Simulation summary

BaAg2F6 (space group C2/c) by DFT (r2SCAN) → field gradient Vzz (Ag) -9.27 ×10²¹ V/m², field gradient's asymmetry (Ag) 0.05, field gradient Vzz (Ba) 7.08 ×10²¹ V/m², field gradient's asymmetry (Ba) 0.32, quadrupole coupling size (Ba) 40.4 MHz, highest NQR line (Ba) 20.6 MHz
monoclinic C12H10Cl3NO3S (space group P21/m, monoclinic) by r2SCAN+rVV10 → volume 11.4 Å³/atom